Calculated properties

ZrSe2, sheet by DFT-r2SCAN → ionisation energy 6.01 eV
MnBiSbTe4, 2D sheet by DFT-HSE06 → ionisation energy 4.88 eV